DFT results

DFT (r2SCAN) gives the bound S–vacancy pair, with the vacancy on the Al site, in Al3Ru2 (space group I4/mmm) (energetically preferred site on the aluminum sublattice, sulfur adjacent to 4 Ru and 5 Al) a net Bader charge of sulfur of -0.84 e and a sulfur atomic volume V from Bader partitioning of 14.9 Å³.